Interstitial Co in diamond cubic Si (space group Fd-3m) (charge +1, spin 1, about Td symmetry, nucleus: Si with 4 Si at 2.35 to 2.36 Å, 4.52 Å from the atom with the most spin, mean of 12 alike) was studied in PBEsol on HSE06 geometries (remark: the isotropic part lacks core polarization), where its isotropic ²⁹Si hyperfine coupling a equals -3.08 MHz and its axial ²⁹Si hyperfine coupling b (A∥ = a + 2b) equals -0.99 MHz.